Calculated properties

r²SCAN+rVV10 gives Ti-substituted Pca2₁ Hf₀.₅Zr₀.₅O₂, 6.25% of cation sites (biaxially strained (+2%) (111) film, single Hf₁₅Zr₁₅Ti₂O₆₄ SQS, coherent polarization reversal by exchange of the polar and nonpolar spacer layers) (remark: not checked against measurements; another path to the same state is lower) a polarization reversal barrier of 49.9 meV per formula unit.
HSE06 on r²SCAN+rVV10 geometries predicts that Ge-substituted Pca2₁ ZrO₂, 6.25% of cation sites ((111) layer under equibiaxial strain of +2%, one Zr₃₀Ge₂O₆₄ special quasi-random cell, domain-wall-free polarization reversal through the tetragonal phase) (remark: not checked against measurements; the polar phase is strongly distorted; the path passes a structure below both polar states; the tetragonal structure is distorted) has a polarization reversal barrier of 16.4 meV per formula unit.
LDA gives indium-doped wurtzite GaN (33.3% of cation sites) ((0001) film, biaxial strain ε = -1%, one Ga₃₂In₁₆N₄₈ quasirandom cell, lowest-lying unconstrained +P to −P path found, 48 f.u.) (remark: not checked against measurements) a polarization reversal barrier of 117.7 meV per formula unit.
r²SCAN predicts that polar orthorhombic (Pca21) ZrO2 with Gd on 6.25% of the cation sites, Si on 3.12% of the cation sites and compensating vacancies on 1.56% of the O sites (stress-free, one quasi-random Zr29Gd2SiO63 cell, lowest unconstrained path found for polarization reversal in 32 formula units) (remark: not checked against measurements; its saddle is one of uniform reversal) has a polarization reversal barrier of 36.0 meV per formula unit.
PBEsol gives Pca2_1 HfO₂:(Al,Ti) with 6.25% Al and 3.12% Ti on the cation sublattice and 1.56% charge-compensating V_O on the O sublattice (zero external stress, single Hf₂₉Al₂TiO₆₃ SQS cell, lowest-lying free (unconstrained) switching path found, 32-f.u. cell) (remark: not checked against measurements; the saddle is unconfirmed) a polarization reversal barrier of 35.5 meV per formula unit.
PBEsol gives polar orthorhombic (Pca21) HfO2 with Y on 12.5% of the cation sites, Ce on 6.25% of the cation sites and compensating vacancies on 3.12% of the O sites (stress-free, one quasi-random Hf26Y4Ce2O62 cell, uniform polarization reversal with oxygen crossing the cation planes, through Pbcm) (remark: not checked against measurements; the polar phase is strongly distorted) a polarization reversal barrier of 205.4 meV per formula unit, a ΔE between final and initial polarization states, E_final − E_initial, with dopants kept on their original sites of 12.6 meV per formula unit and a ferroelectric polarization P_s along c, half of the total reversal 2P_s of 81.6 μC/cm².
HSE06 on r²SCAN+rVV10 geometries gives Pca2_1 Hf₀.₅Zr₀.₅O₂:(La,Si) with 6.25% La and 3.12% Si on the cation sublattice and 1.56% charge-compensating V_O on the O sublattice (zero stress, single Zr₁₅Hf₁₄La₂SiO₆₃ SQS, homogeneous polarization switching via Pbcm, O ions crossing the cation planes) (remark: not checked against measurements; includes an atom's hop to another site) a polarization reversal barrier of 167.1 meV per formula unit.
LDA predicts that gadolinium-doped wurtzite GaN (16.7% of cation sites) ((0001) film, biaxial strain ε = -3%, one Ga₄₀Gd₈N₄₈ quasirandom cell, lowest-lying unconstrained +P to −P path found, 48 f.u.) (remark: not checked against measurements) has a polarization reversal barrier of 100.1 meV per formula unit.
HSE06 on r²SCAN+rVV10 geometries predicts that polar orthorhombic (Pca21) HfO2 with Ce on 6.25% of the cation sites ((111) film at +1% biaxial strain, one quasi-random Hf30Ce2O64 cell, uniform polarization reversal with the polar and spacer layers swapping roles) (remark: not checked against measurements; may be too low, as this method's own top may lie elsewhere; another path to the same state is lower) has a polarization reversal barrier of 35.3 meV per formula unit.
HSE06 on r²SCAN+rVV10 geometries predicts that ZrO₂ (polar orthorhombic, No. 29) doped with Lu and Nb on 12.5% and 12.5% of the cation sites respectively (stress-free, one Zr₂₄Lu₄Nb₄O₆₄ SQS, homogeneous ferroelectric reversal along the tetragonal-mediated path) (remark: not checked against measurements) has a polarization reversal barrier of 28.4 meV per formula unit.
r²SCAN+rVV10 predicts that polar orthorhombic (Pca21) ZrO2 with Nb on 12.5% of the cation sites and N on 6.25% of the anion sites (stress-free, one quasi-random Zr28Nb4O60N4 cell, lowest unconstrained path found for polarization reversal in 32 formula units) (remark: not checked against measurements) has a polarization reversal barrier of 36.2 meV per formula unit.
HSE06 on r²SCAN+rVV10 geometries gives boron-doped wurtzite GaN (8.33% of cation sites) (cell relaxed to zero stress, single Ga₄₄B₄N₄₈ SQS, all units switched together via the layered hexagonal phase) (remark: not checked against measurements) a polarization reversal barrier of 432.1 meV per formula unit.